amorphous Si3N4 with 4.3×10¹⁴ cm⁻² NH2 and 4.3×10¹⁴ cm⁻² NH, reaction CoCp(CO)2 → CoC7H5O2* (in which the surface's Si-N bond parts; CoCp(CO)2 = dicarbonyl(cyclopentadienyl)cobalt), 1.16 nm² cell, gas at 10 Pa by transition-state theory on r²SCAN+rVV10 (remark: this method missed its lab check on sticking probabilities; its edge-sharing tetrahedra may be unusually reactive; one patch of a glass that a learned potential made; the product can fall back, so it assumes a further step that takes 1 s; the slab has a lower form; with estimated vibrations) -> log10(r_net / s⁻¹) per site at 150 °C, competing reactions neglected -12.5, log10(r_net / s⁻¹) per site at 250 °C, competing reactions neglected -10.6, log10(r_net / s⁻¹) per site at 350 °C, competing reactions neglected -9.5, log10(r_net / s⁻¹) per site at 450 °C, competing reactions neglected -10.0
methyl-terminated amorphous SiO2 with residual OH (2.8 Si-CH3 and 1.4 OH per nm²), a model of SiOCH, reaction O-[C3H9Si]* + Si2Cl6 → O-Si(SiCl3)Cl2* + [C3H9Si]Cl at a full inhibitor layer of (dimethylamino)trimethylsilane (bound by SiMe3(NMe2) + H* → SiC3H9* + C2H7N; 0.7 per nm²), 1.45 nm² cell, gas at 10 Pa by transition-state theory on r²SCAN+rVV10 (remark: not checked against measurements; an unconfirmed saddle; one patch of a glass that a learned potential made; the slab may have a lower form; with estimated vibrations) -> log10(r_net / s⁻¹) per site at 250 °C, competing reactions neglected -20.6, log10(r_net / s⁻¹) per site at 400 °C, competing reactions neglected -16.4, log10(r_net / s⁻¹) per site at 550 °C, competing reactions neglected -13.6
bare Ru(0001) slab, reaction C2H5O* → C2H5* + O* at a full inhibitor layer of ethanol (bound by EtOH → C2H5O* + ½ H2; 5.7 per nm²), 1.57 nm² cell by transition-state theory on rev-vdW-DF2//r²SCAN+rVV10 (remark: r2SCAN+rVV10 missed its lab check on layers' densities and losses; the loss may only thin the layer; the product can fall back, so it assumes a further step that takes 1 s; the products may lie far above their lowest places; the reference surface relaxed to a lower form; with estimated vibrations) -> log10(r_net / s⁻¹) per site at 150 °C, competing reactions neglected -3.2, log10(r_net / s⁻¹) per site at 250 °C, competing reactions neglected -2.5, log10(r_net / s⁻¹) per site at 350 °C, competing reactions neglected -2.2, log10(r_net / s⁻¹) per site at 450 °C, competing reactions neglected -2.0